Computed values

wurtzite AlN with Be on 8.33% of the cation sites and Ge on 8.33% of the cation sites (stress-free, one quasi-random Al40Be4Ge4N48 cell, single domain) was studied in r2SCAN (remark: the same calculation in r2SCAN+rVV10 missed its lab check), where its piezoelectric tensor component d33 equals 4.6 pm/V, its piezoelectric tensor component d31 equals -1.8 pm/V, its piezoelectric tensor component d15 equals -2.1 pm/V and its d33,f with in-plane substrate clamping, along c equals 3.58 pm/V. Within r²SCAN+rVV10, (111)-oriented polar orthorhombic Hf0.5Zr0.5O2 (space group Pca2_1) between short-circuited (0001)-oriented ruthenium electrodes (6 cation planes thick, ordered alloy, hcp Ru strained to fit the film, abrupt single-domain model, polarization counted from cubic fluorite, with Y in place of all the outermost cations and 1/2 O removed for each outermost cation at its top interface, polarized toward the top interface) (remark: not checked against measurements) is found to have an out-of-plane polarization at the film center normalized to the bulk value of 112 %. the gas-phase dissociative ionization e⁻ + BMeCl → BCl⁺ + CH3 + 2 e⁻ was studied in PBE0-D3(BJ)//ωB97X-D3(BJ) (remark: not checked against measurements), where its thermochemical onset at 0 K equals 12.75 eV. Within r²SCAN + Landauer transport, B at the Σ11 (113)[1-10] symmetric tilt grain boundary in fcc Ir (interstitial, 2.72 solute atoms/nm²) (remark: this method missed its lab check on pure metals' clean boundaries; may not be converged) is found to have an added area-specific resistance vs. the undoped boundary of 0.005 fΩ m², a RA product of 0.289 fΩ m², a 1 − T̄ (T̄ = mean electron transmission probability) of 37.1 % and a Landauer conductance per unit area of 1.282 ×10¹⁵ S/m².